FeO7ScZn4 (P6_3/mmc)
functional: r²SCAN+U
shear modulus: 55 GPa
Young's modulus: 148 GPa

Fe5Pt (P-3m1)
functional: DFT-r2SCAN
shear modulus: 82 GPa
Young's modulus: 215 GPa

NiRuTaTe2 (Pnma)
functional: r²SCAN+rVV10
shear modulus: 29 GPa
Young's modulus: 74 GPa

Li8Mn3Ti4O15 (Cm)
functional: r²SCAN+U
shear modulus: 53 GPa
Young's modulus: 137 GPa

β-O5PV
functional: DFT-r2SCAN
shear modulus: 38 GPa
Young's modulus: 91 GPa

Fe9Mn3O16 (Pm)
functional: r²SCAN+U
shear modulus: 65 GPa
Young's modulus: 173 GPa

Ga7Te10 (R32)
functional: r²SCAN+rVV10
shear modulus: 18 GPa
Young's modulus: 43 GPa

Mn7Ni8Sb8Ti (F-43m)
functional: DFT-r2SCAN
shear modulus: 58 GPa
Young's modulus: 148 GPa

Fe5Pd (P-3m1)
functional: DFT-r2SCAN
shear modulus: 72 GPa
Young's modulus: 191 GPa

MgCoN (P42/mmc)
functional: DFT-PBEsol
shear modulus: 64 GPa
Young's modulus: 165 GPa

AlC2Pa2 (P4/nmm)
functional: DFT-r2SCAN
shear modulus: 73 GPa
Young's modulus: 191 GPa

Ni4Sb4TiVZn2 (P-42m)
functional: DFT-r2SCAN
shear modulus: 57 GPa
Young's modulus: 148 GPa

MoNiP (P-62m)
functional: DFT-r2SCAN
shear modulus: 101 GPa
Young's modulus: 268 GPa

C8CrTi15 (R3m)
functional: DFT-PBEsol
shear modulus: 70 GPa
Young's modulus: 180 GPa

cubic perovskite BaMoO3 (Pm-3m)
functional: DFT-r2SCAN
shear modulus: 95.8 GPa
Young's modulus: 245 GPa
observed: shear modulus = 94 GPa (cubic perovskite)

MoRh7 (P-6m2)
functional: DFT-r2SCAN
shear modulus: 132 GPa
Young's modulus: 343 GPa